Computed values

Calculations on a surface O atom (bonded to H and 2 Al; donating an H bond to Cl; 2.4 Å below the adsorbate-free surface's top heavy atom) beside intact adsorbed AlMe2Cl on amorphous Al₂O₃ bearing 7.2 OH groups per square nanometer (surface coverage 0.90 nm⁻²) with r²SCAN on r²SCAN+rVV10 geometries (remark: one small patch, and a learned potential made the glass; the surface is metastable, as it has a lower form; a bond of the surface opens) yield a ground-state QTAIM charge of O of -1.54 e and a Q_Bader of O (final state, incl. core-hole charge) of -0.91 e. Calculations on the (Hᵢ + C_{Si}) complex in alpha-quartz silicon dioxide (in the q = +1 charge state) with DFT (r2SCAN) yield an atoms-in-molecules (AIM) charge of one oxygen atom 3.8 Å from the defect's center of -1.62 e, an atoms-in-molecules (AIM) charge of one silicon atom 4.0 Å from the defect's center of 3.23 e and an atoms-in-molecules (AIM) charge of one oxygen atom 4.3 Å from the defect's center of -1.62 e. With r²SCAN on r²SCAN+rVV10 geometries, we obtain for an O atom (bonded to H and C; accepting an H bond from O) of intact adsorbed hexafluoroacetylacetone (enol) on hydroxylated monoclinic HfO2(-111), with 2.3 terminal OH and 2.3 bridging OH per nm² (coverage 0.76 per nm²) (remark: at best metastable, as a reacted form is lower; a bond of the surface opens) a ground-state QTAIM charge of O of -1.18 e, a Q_Bader of O (final state, incl. core-hole charge) of -0.79 e and a change in adsorbate Bader electron population from the ground state to the core-hole state (overestimates electron transfer) of 0.21.